Computed values

HISS predicts that H_i in a-InGaZnO$_4$ (quench rate 270 K/ps) (site mean) (remark: a learned potential made the glass; leaves out levels buried in the valence band, so may be too shallow) has an occupied Kohn–Sham level of H with respect to the conduction-band bottom at charge -1 of -2.82 eV.
transition-state theory on ωB97M-V//r2SCAN+rVV10 gives the reaction OH* + BuPO3H2 → O2P(OH)Bu* + H2O (BuPO3H2 = butylphosphonic acid) on methyl-terminated amorphous SiO$_2$ with residual OH (2.8 Si-CH$_3$ and 1.4 OH per nm²), a model of SiOCH (supercell area 1.45 nm², p$_{gas}$ = 10 Pa) (remark: r2SCAN+rVV10 missed its lab check on sticking probabilities; one patch of a glass that a learned potential made; the slab may have a lower form) a log10 of the net turnover frequency in s⁻¹ at 150 °C, neglecting competing reactions of 1.4, a log10 of the net turnover frequency in s⁻¹ at 250 °C, neglecting competing reactions of 0.5, a log10 of the net turnover frequency in s⁻¹ at 350 °C, neglecting competing reactions of -0.1 and a log10 of the net turnover frequency in s⁻¹ at 450 °C, neglecting competing reactions of -0.6.